Computed values

When Mg2TiO4 (P4122) is calculated with HSE06 hybrid DFT, the formation energy per atom is -3.02 eV/atom. In experiments on Mg2TiO4 (Fd-3m), the formation enthalpy is -2164 kJ/mol (298 K).
We ran r²SCAN+D3(BJ) on rhombohedral InGaNAs (R3m) and found that its formation energy per atom is -0.06 eV/atom.